DFT results

pre-perovskite PTO, at 5 GPa / GW (G₀W₀@r²SCAN) / calculated direct gap E_g,dir: 3.909 eV
CuGaSnSe₄ (No. 82) / r²SCAN / mean atomic volume: 25 A^3/atom
NaCaCoH₆ (No. 216) / r²SCAN / calculated band-gap energy: 2.5 eV
Mg₂SnSe₄ (No. 36) / LDA (remark: doubtful: it includes the strain energy of another functional's geometry) / enthalpy of formation: -0.8 eV per atom